DFT results

GaN(10-10) (clean surface), surface N atom (bonded to 3 Ga, and to Hf of the adsorbate; level with the adsorbate-free surface's top heavy atom) beside the adsorbed product of the step Hf(NMe2)4 → Hf(NMe2)3* + NMe2*, coverage 1.01 per nm² / r2SCAN+rVV10 (remark: the product may have lower forms) / minimum N–Ga bond length: 1.93 Å / longest N-Ga bond distance: 1.95 Å / N–Hf bond length to the adsorbate: 2.13 Å